First-principles data

| formula | space group | case | functional | highest spin moment of any atom [μB] |
|---|---|---|---|---|
| F4KNaNi | #123 | - | PBE+U | 1.820 |
| Al2MnO6Ti | #146 | lattice fixed to that of MnNi2TiO6 | DFT (PBE) | 4.690 |